Simulation summary

When Be3TaN3(0001) surface (space group P63/mmc) is calculated with DFT (r2SCAN), the E_surf is 1.79 J/m2.

When Ba2In2O5 (barium indate) (space group Pbam) (ion: O, by: vacancy, directions: 3) is calculated with a search for hops corrected in HSE06 (with a learned potential, which alone relaxed some or all structures) (remark: here with no correction for the supercell's size), the O vacancy migration barrier for 3D diffusion (HSE06) is 0.97 eV.